Simulation summary

We ran r²SCAN on Ru [Fm-3m] (in compression along [100], other stresses relaxed) (remark: run without spin, though a magnetic state lies lower at the highest stress) and found that its separation r(Ru–Ru) of the neighboring atoms pulled apart most under compression to 0% strain is 2.676 Å, its separation r(Ru–Ru) of the neighboring atoms pulled apart most under compression to 0.8% strain is 2.683 Å, its separation r(Ru–Ru) of the neighboring atoms pulled apart most under compression to 2% strain is 2.695 Å, its separation r(Ru–Ru) of the neighboring atoms pulled apart most under compression to 4% strain is 2.714 Å, its separation r(Ru–Ru) of the neighboring atoms pulled apart most under compression to 6% strain is 2.733 Å and its separation r(Ru–Ru) of the neighboring atoms pulled apart most under compression to 8% strain is 2.755 Å.